{"compound": "barium strontium cadmium oxide Ba8Sr23CdO32", "space_group": "P4/mmm", "system": "spin-paired calculation", "method": "PBE0", "calculated band gap [eV]": 4.4}
{"compound": "B3 aluminum antimonide", "method": "DD-r2SCANH with spin-orbit coupling", "calculated band gap [eV]": 1.7, "lab value": "band gap 1.6 eV (300 K)"}
{"compound": "GaNbO4", "space_group": "C2/m", "method": "DD-RSH-CAM with spin-orbit coupling", "calculated band gap [eV]": 6.5}
{"compound": "sodium tin phosphide NaSn3P3", "space_group": "Pmc21", "method": "HSE06 with spin-orbit coupling", "calculated band gap [eV]": 1.7}